Simulation summary

r²SCAN run on amorphous InGaZnO4, O atom (bonded to 1 In, 2 Ga and 1 Zn; 2.70 Å from the defect) at an O vacancy holding two H (charge 0; as two H on metals; the missing O was bonded to 1 In, 1 Ga and 1 Zn; nearest metals Ga at 1.9 Å, Zn at 2.3 Å, In at 2.5 Å, Ga at 2.8 Å and Ga at 3.1 Å) (remark: not checked against measurements; a learned potential made the glass; includes a lasting rearrangement of the glass; with the core hole its sign may differ) finished: initial-state O 1s binding-energy shift (relative to its element's mean in the defect-free film) = 0.27 eV, initial-state O 1s binding-energy shift (relative to the same atom without the defect) = 0.32 eV
r²SCAN run on amorphous indium gallium zinc oxide with an atomic ratio of In:Ga:Zn = 3:1:2, O atom (bonded to 3 In and 1 Zn; to 2 In and 1 Zn without the defect; 2.96 Å from the defect) at interstitial H (charge -1; as H on metal; nearest metals In at 1.7 Å, In at 3.1 Å, In at 3.3 Å, Ga at 3.6 Å and Zn at 3.7 Å) (remark: not checked against measurements; a learned potential made the glass; usually not the lowest form at this charge; without the cell's charged background, about 0.2 eV higher per unit of positive charge; with the core hole its sign may differ) finished: initial-state O 1s binding-energy shift (relative to its element's mean in the defect-free film) = -0.29 eV, initial-state O 1s binding-energy shift (relative to the same atom without the defect) = -0.28 eV
r²SCAN run on amorphous indium gallium zinc oxide with an atomic ratio of In:Ga:Zn = 4:2:3, O atom (bonded to 2 In and 2 Zn; 3.24 Å from the defect) at an O vacancy holding one H (charge +1; as H on metal; the missing O was bonded to 1 In, 1 Ga and 1 Zn; nearest metals Ga at 1.9 Å, Zn at 2.3 Å, In at 2.6 Å, Zn at 3.0 Å and In at 3.5 Å) (remark: not checked against measurements; a learned potential made the glass; without the cell's charged background, about 0.2 eV higher per unit of positive charge; with the core hole its sign may differ) finished: initial-state O 1s binding-energy shift (relative to its element's mean in the defect-free film) = 0.43 eV, initial-state O 1s binding-energy shift (relative to the same atom without the defect) = 0.10 eV
r²SCAN run on amorphous In-Zn oxide (In:Zn = 2:1), O atom (of a hydroxyl; neighbours Zn at 2.14 Å (which has 5 O), In at 2.17 Å (6 O), In at 2.22 Å (6 O); H at 0.980 Å; 0.98 Å from the defect) at interstitial H (charge +1; as a hydroxyl; nearest metals In at 2.6 Å, In at 2.6 Å, Zn at 2.7 Å, Zn at 2.8 Å and Zn at 3.0 Å) (remark: not checked against measurements; a learned potential made the glass; includes a lasting rearrangement of the glass; without the cell's charged background, about 0.2 eV higher per unit of positive charge; with the core hole its sign may differ) finished: initial-state O 1s binding-energy shift (relative to its element's mean in the defect-free film) = 1.10 eV, initial-state O 1s binding-energy shift (relative to the same atom without the defect) = 1.25 eV
r²SCAN run on amorphous In-Ga oxide (In:Ga = 1:1), O atom (bonded to 1 In and 2 Ga; 3.11 Å from the defect) at interstitial H (charge -1; as a hydroxyl; nearest metals Ga at 2.5 Å, In at 2.6 Å, Ga at 2.8 Å, In at 3.2 Å and In at 3.3 Å) (remark: not checked against measurements; a learned potential made the glass; metals trap two of the electrons, and in HSE06 such forms are almost never as stable as charge +1; without the cell's charged background, about 0.2 eV higher per unit of positive charge; with the core hole its sign may differ) finished: initial-state O 1s binding-energy shift (relative to its element's mean in the defect-free film) = 0.45 eV, initial-state O 1s binding-energy shift (relative to the same atom without the defect) = 0.03 eV
r²SCAN run on amorphous indium gallium zinc oxide with an atomic ratio of In:Ga:Zn = 1:3:6, O atom (of a hydroxyl; neighbours Ga at 1.86 Å (which has 4 O), Zn at 1.91 Å (4 O); H at 1.005 Å; 1.0 Å from the defect) at interstitial H (charge +1; as a hydroxyl; nearest metals Zn at 2.4 Å, Ga at 2.5 Å, Zn at 2.6 Å, Zn at 2.8 Å and Zn at 2.9 Å) (remark: not checked against measurements; a learned potential made the glass; without the cell's charged background, about 0.2 eV higher per unit of positive charge; with the core hole its sign may differ) finished: initial-state O 1s binding-energy shift (relative to its element's mean in the defect-free film) = 0.73 eV, initial-state O 1s binding-energy shift (relative to the same atom without the defect) = 1.08 eV
r²SCAN run on amorphous indium gallium zinc oxide with an atomic ratio of In:Ga:Zn = 1:1:2, O atom (of a hydroxyl; neighbours Ga at 1.89 Å (which has 4 O), Zn at 2.16 Å (3 O), In at 2.50 Å (6 O); H at 0.966 Å; 0.97 Å from the defect) at interstitial H (charge -1; as a hydroxyl; nearest metals Ga at 2.5 Å, Zn at 2.8 Å, In at 2.9 Å, Ga at 3.0 Å and Zn at 3.3 Å) (remark: not checked against measurements; a learned potential made the glass; metals trap two of the electrons, and in HSE06 such forms are almost never as stable as charge +1; includes a lasting rearrangement of the glass; without the cell's charged background, about 0.2 eV higher per unit of positive charge; with the core hole its sign may differ) finished: initial-state O 1s binding-energy shift (relative to its element's mean in the defect-free film) = 0.88 eV, initial-state O 1s binding-energy shift (relative to the same atom without the defect) = 1.56 eV
r²SCAN run on amorphous indium gallium zinc oxide with an atomic ratio of In:Ga:Zn = 5:1:3, O atom (bonded to 2 In and 2 Zn; 3.95 Å from the defect) at interstitial H (charge -1; as a hydroxyl; nearest metals Ga at 2.4 Å, Ga at 2.5 Å, In at 2.6 Å, Zn at 3.0 Å and In at 3.1 Å) (remark: not checked against measurements; a learned potential made the glass; it may ionize in a larger cell; metals trap two of the electrons, and in HSE06 such forms are almost never as stable as charge +1; includes a lasting rearrangement of the glass; without the cell's charged background, about 0.2 eV higher per unit of positive charge; with the core hole its sign may differ) finished: initial-state O 1s binding-energy shift (relative to its element's mean in the defect-free film) = 0.23 eV, initial-state O 1s binding-energy shift (relative to the same atom without the defect) = 0.42 eV